DFT results

Within r²SCAN+rVV10, polar orthorhombic (Pca21) ZrO2 with Sc on 12.5% of the cation sites and compensating vacancies on 3.12% of the O sites ((111) film at 0% biaxial strain, one quasi-random Zr28Sc4O62 cell) (remark: the polar phase is strongly distorted) is found to have an average QTAIM atomic charge of Sc of 2.12 e, an average QTAIM atomic charge of Zr of 2.68 e and an average QTAIM atomic charge of O of -1.35 e.